First-principles data

one Pt atom on free-standing monolayer h-BN with a single B vacancy, at 2% biaxial tension, where it lands
functional: r²SCAN+rVV10
remark: this method missed its lab check
atom–sheet distance, measured from the sheet's mid-plane: 1.11 Å

lone aluminum adatom at an A step on Al(111) whose edge has manganese in every second site
functional: transition-state theory on RPBE with PBEsol's prefactor
remark: the same calculation in r2SCAN+rVV10 missed its lab check on barriers; the added element's arrangement is assumed; only a scale, as the barrier is under 3 kT
per-path rate constant for interlayer exchange down the step at 25 °C: 2e+12 s⁻¹
per-path rate constant for interlayer exchange down the step at 100 °C: 2.1e+12 s⁻¹
per-path rate constant for interlayer exchange down the step at 250 °C: 2.3e+12 s⁻¹
per-path rate constant for interlayer exchange down the step at 400 °C: 2.3e+12 s⁻¹

reaction 1.321 TaSi2(s) + TaBr5(g) → 0.4643 Ta5Si3(s) + 5/4 SiBr4(g)
functional: RPBE//rev-vdW-DF2
remark: this method missed its lab check, putting depositions too far uphill
E_elec(products) − E_elec(reactants): -0.04 eV
Gibbs free energy of reaction at 200 °C and 1 bar partial pressure of each gas: -0.16 eV
Gibbs free energy of reaction at 300 °C and 1 bar partial pressure of each gas: -0.18 eV
Gibbs free energy of reaction at 400 °C and 1 bar partial pressure of each gas: -0.20 eV

Si(110), with one H on each top Si atom, after replacing 4.8 H per nm² by Br, 1.25 nm² cell
functional: r²SCAN+rVV10
remark: this method missed its lab check on level shifts
vacuum-level shift ΔE_vac from the unmodified surface, with the slab-interior potential as reference: 0.72 eV